crystal & case & theory & remark & result \\
\hline
zircon (ZrSiO4) & vacancy on the Si sublattice, net spin 2 μB at charge 0 and 1 μB at charge -1 & HISS & the same atoms are lower as another defect; this method missed its lab check & ε(-1/0) − Ev 2.82 eV; Ec − ε(-1/0) 4.60 eV \\
(0001) surface of α-Al2O3 with 2.9 HF per nm² adsorbed on the clean surface & removal of one surface atom as AlF3(g), 1.37 nm² cell & RPBE//r2SCAN+rVV10 & not checked against measurements; an upper bound & E_removal (easiest site found, any ligands from the surface) 5.73 eV \\
amorphous Ga-Zn oxide (Ga:Zn = 5:1) & O atom (bonded to 3 Ga; 3.83 Å from the defect) at an O vacancy with two H 2.7 and 4.2 Å away (charge +2; as one H on metal and a hydroxyl; the missing O was bonded to 3 Ga; the metals nearest to the vacant site are Ga at 2.0 Å, Ga at 2.1 Å, Ga at 2.4 Å, Ga at 2.8 Å and Ga at 3.4 Å) & LAK on r2SCAN geometries & such values missed their lab check; a learned potential made the glass & C_Q(¹⁷O) 5.38 MHz \\
InN (space group P6_3mc) doped with 4.5×10²⁰ cm⁻³ of Te replacing 1.39% of the N atoms & periodic array of neutral dopants, at the undoped r2SCAN lattice, no spin-orbit coupling & TASK on r2SCAN geometries & not checked against measurements & Fermi energy measured from the bottom of the conduction band for rigid filling of the undoped host bands with as many electrons 1.173 eV; density of states at the Fermi energy for a rigid-band model of the pristine host with equal electron density 9.7e+20 per eV per cm³ \\